First-principles data

the La-Cu-Sn compound La2Cu3Sn6 in Cmcm was studied in r2SCAN, where its resistivity × MFP, worst axis equals 53.3 ×10⁻¹⁶ Ω m². Ag3AuIn2 in Cmmm was studied in r2SCAN, where its imaginary part of the interband dielectric function at 0.5 eV equals 40, its imaginary part of the interband dielectric function at 0.75 eV equals 36, its imaginary part of the interband dielectric function at 1 eV equals 32, its imaginary part of the interband dielectric function at 1.25 eV equals 25, its imaginary part of the interband dielectric function at 1.5 eV equals 20 and its imaginary part of the interband dielectric function at 2 eV equals 11. the Pd-Au-Sn compound Pd3AuSn in C2/c was studied in r2SCAN, where its mean Bader atomic volume of palladium equals 16.1 Å^3, its mean Bader atomic volume of gold equals 18.1 Å^3 and its mean Bader atomic volume of tin equals 15.8 Å^3. Within r2SCAN with spin–orbit coupling, LiBiF4 in I41/a is found to have a valence-band spin splitting of 0.00 meV, an α (VB spin splitting) of 0.00 eV Å, a conduction-band spin splitting of 0.00 meV and a linear spin-splitting coefficient of the conduction band of 0.00 eV Å. lanthanum manganese phosphide (LaMn2P2) in I4/mmm was studied in r2SCAN (remark: metallic, and in good metals electrons carry most of the heat), where its B/G equals 1.97, its longitudinal sound velocity equals 4.87 km s⁻¹, its transverse sound velocity equals 2.68 km s⁻¹, its Debye velocity equals 2.99 km s⁻¹, its TD equals 336 K and its amorphous limit of the lattice thermal conductivity equals 0.81 W/(m K). Within r2SCAN+rVV10, thallium palladium protactinium selenide (TlPdPaSe3) in Cmcm is found to have an effective mass of electrons of 11.00 mₑ. Sc6Co2Sb in Immm was studied in r2SCAN, where its mean Bader atomic volume of scandium equals 15.0 Å^3, its mean Bader atomic volume of cobalt equals 26.1 Å^3 and its mean Bader atomic volume of antimony equals 39.6 Å^3. Within r2SCAN, the Ag-Au compound Ag5Au2 in C2/c is found to have a ΔEf of -0.1 eV per atom. Within r2SCAN, Zr5Co2 in C2/c is found to have a N_4d(EF) of Zr in states/(eV·Zr atom) of 0.72 and a N_3d(EF) of Co in states/(eV·Co atom) of 0.47. BrCl in Cmcm was studied in r2SCAN+rVV10, where its shear modulus G equals 7.5 GPa, its elastic modulus (E) equals 18.8 GPa, its transverse contraction ratio equals 0.26, its ρ equals 3.41 g/cm3, its bulk modulus equals 11.8 GPa and its Ranganathan–Ostoja-Starzewski anisotropy index equals 1.2. Within r2SCAN, the Mg-Ti-Cu-Zn compound MgTiCuZn in F-43m (remark: metallic, and in good metals electrons carry most of the heat) is found to have an electron thermal conductivity ke at 300 K (WF law) of 40 W/(m K), a B/G of 1.81, a longitudinal sound velocity of 5.67 km s⁻¹, a transverse sound velocity of 3.20 km s⁻¹, a Debye velocity of 3.56 km s⁻¹, a TD of 429 K and an amorphous limit of the lattice thermal conductivity of 1.1 W/(m K). V2OF5 in P1 was studied in r2SCAN+U, where its computed direct gap Eg^dir equals 1.22 eV.